DFT results

Calculations on gaseous CrO2(OH)(OiPr) (name: hydroxo(isopropoxo)dioxochromium) with ωB97M-V//ωB97X-D3(BJ) yield an O 2p character of the vertically ionized orbital of 73 %, a C 2p character of the vertically ionized orbital of 17 %, a H 1s character of the vertically ionized orbital of 6 % and a hole-orbital RMS radius (vertical ionisation) of 1.8 angstrom.